Simulation summary

amorphous Ga-Zn oxide (Ga:Zn = 2:1), Ga atom (neighbours O at 1.85, 1.93, 1.93, 1.98 and 2.10 Å; nearest metal Ga at 2.83 Å; 5.07 Å from the defect) at an O vacancy holding one H (charge 0; as H on metal; the missing O was bonded to 2 Ga and 1 Zn; nearest metals Ga at 1.8 Å, Ga at 2.1 Å, Zn at 2.4 Å, Ga at 3.6 Å and Ga at 3.6 Å) | HSE06 on r²SCAN geometries (remark: not checked against measurements; a learned potential made the glass; it may ionize in a larger cell; this method's Ga and In couplings were 30 to 70% too small in two measured radicals; the isotropic part lacks core polarization; this form is never the stable one in HSE06) | isotropic ⁶⁹Ga hyperfine coupling 116 MHz | principal ⁶⁹Ga hyperfine value (smallest in size) 113 MHz | principal ⁶⁹Ga hyperfine value (middle in size) 114 MHz | principal ⁶⁹Ga hyperfine value (largest in size) 120 MHz
a-In-Ga-O (cation ratio In:Ga = 1:5), Ga atom (neighbours O at 1.90, 1.92, 1.97 and 2.01 Å; nearest metal Ga at 2.90 Å; 1.92 Å from the defect) with the most spin in its sphere at an O vacancy (charge +1; the missing O was bonded to 3 Ga; nearest metals Ga at 1.7 Å, Ga at 1.9 Å, Ga at 2.2 Å, Ga at 3.4 Å and Ga at 3.5 Å) | r2SCAN meta-GGA (remark: not checked against measurements; a learned potential made the glass; this method's Ga and In couplings were 30 to 70% too small in two measured radicals; the isotropic part lacks core polarization; this form is never the stable one in HSE06) | isotropic ⁶⁹Ga hyperfine coupling 1279 MHz | principal ⁶⁹Ga hyperfine value (smallest in size) 1225 MHz | principal ⁶⁹Ga hyperfine value (middle in size) 1227 MHz | principal ⁶⁹Ga hyperfine value (largest in size) 1386 MHz
amorphous Ga<sub>2</sub>O<sub>3</sub> (a-Ga<sub>2</sub>O<sub>3</sub>), Ga atom (neighbours O at 1.82, 1.84, 1.87 and 1.88 Å; nearest metal Ga at 2.91 Å; 4.51 Å from the defect) at an O vacancy (charge +1; the missing O was bonded to 4 Ga; nearest metals Ga at 1.7 Å, Ga at 2.1 Å, Ga at 2.2 Å, Ga at 2.3 Å and Ga at 3.3 Å) | LAK on r²SCAN geometries (remark: not checked against measurements; a learned potential made the glass; the isotropic part lacks core polarization; this form is never the stable one in HSE06) | isotropic ⁶⁹Ga hyperfine coupling 59.0 MHz | principal ⁶⁹Ga hyperfine value (smallest in size) 55.5 MHz | principal ⁶⁹Ga hyperfine value (middle in size) 55.8 MHz | principal ⁶⁹Ga hyperfine value (largest in size) 65.7 MHz
amorphous InGaZnO<sub>4</sub> quenched at 270 K/ps, Ga atom (neighbours O at 1.82, 1.83, 1.83 and 1.90 Å; nearest metal Zn at 2.97 Å; 4.44 Å from the defect) at an O vacancy (charge +1; the missing O was bonded to 1 In and 3 Zn; nearest metals In at 1.6 Å, Zn at 1.9 Å, Zn at 2.3 Å, Zn at 2.4 Å and Ga at 3.6 Å) | HSE06 on r²SCAN geometries (remark: not checked against measurements; a learned potential made the glass; this method's Ga and In couplings were 30 to 70% too small in two measured radicals; the isotropic part lacks core polarization; this form is never the stable one in HSE06) | isotropic ⁶⁹Ga hyperfine coupling 68.2 MHz | principal ⁶⁹Ga hyperfine value (smallest in size) 63.1 MHz | principal ⁶⁹Ga hyperfine value (middle in size) 63.2 MHz | principal ⁶⁹Ga hyperfine value (largest in size) 78.4 MHz
amorphous In-Ga-Zn oxide (In:Ga:Zn = 1:3:2), Ga atom (neighbours O at 1.81, 1.84 and 1.88 Å; nearest metal Zn at 2.93 Å; 1.62 Å from the defect) with the most spin in its sphere at an O vacancy (charge +1; the missing O was bonded to 1 In, 1 Ga and 2 Zn; nearest metals Ga at 1.6 Å, Zn at 1.8 Å, In at 2.6 Å, Zn at 2.8 Å and Ga at 3.4 Å) | LAK on r²SCAN geometries (remark: not checked against measurements; a learned potential made the glass; the isotropic part lacks core polarization; this form is never the stable one in HSE06) | isotropic ⁶⁹Ga hyperfine coupling 2149 MHz | principal ⁶⁹Ga hyperfine value (smallest in size) 2072 MHz | principal ⁶⁹Ga hyperfine value (middle in size) 2075 MHz | principal ⁶⁹Ga hyperfine value (largest in size) 2302 MHz
amorphous oxide with a metal composition of In:Ga:Zn = 2:3:1, Ga atom (neighbours O at 1.83, 1.84 and 1.91 Å; nearest metal Zn at 3.12 Å; 1.85 Å from the defect) with the most spin in its sphere at an O vacancy (charge +1; the missing O was bonded to 2 Ga and 1 Zn; nearest metals Ga at 1.8 Å, Zn at 2.0 Å, In at 2.5 Å, Ga at 3.0 Å and Zn at 3.2 Å) | r2SCAN meta-GGA (remark: not checked against measurements; a learned potential made the glass; it may ionize in a larger cell; this method's Ga and In couplings were 30 to 70% too small in two measured radicals; the isotropic part lacks core polarization; this form is never the stable one in HSE06) | isotropic ⁶⁹Ga hyperfine coupling 2093 MHz | principal ⁶⁹Ga hyperfine value (smallest in size) 2033 MHz | principal ⁶⁹Ga hyperfine value (middle in size) 2035 MHz | principal ⁶⁹Ga hyperfine value (largest in size) 2212 MHz
a-In-Ga-O (cation ratio In:Ga = 1:1), Ga atom (neighbours O at 1.84, 1.88, 1.90 and 2.08 Å; nearest metal Ga at 2.85 Å; 2.0 Å from the defect) at an O vacancy (charge +1; the missing O was bonded to 1 In and 2 Ga; nearest metals Ga at 1.7 Å, Ga at 2.0 Å, In at 2.3 Å, In at 3.5 Å and In at 3.5 Å) | r2SCAN meta-GGA (remark: not checked against measurements; a learned potential made the glass; this method's Ga and In couplings were 30 to 70% too small in two measured radicals; the isotropic part lacks core polarization; this form is never the stable one in HSE06) | isotropic ⁶⁹Ga hyperfine coupling 775 MHz | principal ⁶⁹Ga hyperfine value (smallest in size) 740 MHz | principal ⁶⁹Ga hyperfine value (middle in size) 743 MHz | principal ⁶⁹Ga hyperfine value (largest in size) 842 MHz
amorphous oxide with a metal composition of In:Ga:Zn = 3:1:1, Ga atom (neighbours O at 1.86, 1.93, 1.96 and 2.04 Å; nearest metal Zn at 2.90 Å; 1.7 Å from the defect) at an O vacancy (charge +1; the missing O was bonded to 3 In and 1 Ga; nearest metals Ga at 1.7 Å, In at 2.2 Å, In at 2.5 Å, In at 2.9 Å and In at 3.4 Å) | LAK on r²SCAN geometries (remark: not checked against measurements; a learned potential made the glass; the isotropic part lacks core polarization; this form is never the stable one in HSE06) | isotropic ⁶⁹Ga hyperfine coupling 774 MHz | principal ⁶⁹Ga hyperfine value (smallest in size) 730 MHz | principal ⁶⁹Ga hyperfine value (middle in size) 733 MHz | principal ⁶⁹Ga hyperfine value (largest in size) 859 MHz